DFT results

At the PBE0-D3(BJ) on r²SCAN+rVV10 geometries level, the reaction Ti-O + NH3 → Ti-NH2 + H-O of one molecule with one Ti-O bond in glassy TiO2 (for one representative 1.82 Å Ti–O bond, attacked Ti coordinated by 5 O, leaving O by 2 Ti, Ti–O–Ti angle 146°) (remark: not checked against measurements; a learned potential made the glass; other bonds change too; the search is unsure in glasses with a metal) shows an E(pre-reaction complex) − E(empty glass) − E(free molecule) of 1.13 eV.

According to ωB97X-D3(BJ), gaseous SiF3(Me-amd) (name: (N,N'-dimethylacetamidinato)trifluorosilane) has a vibrational zero-point energy of 3.888 eV.